Task: estimate the HSE06 hybrid DFT result for AuPd$_2$CuSn$_2$ (P3m1) (uniaxial strain ∥ [1$\bar{1}$00]: +0.5%).
Answer: calculated band gap 0.00 eV

Task: estimate the SevenNet-l3i5 (machine-learned potential) result for Fe$_4$CoPd$_2$Ni (I4/mmm) ((001) biaxial strain, ε = -1.2%).
Answer: volume 12.4 Å³/atom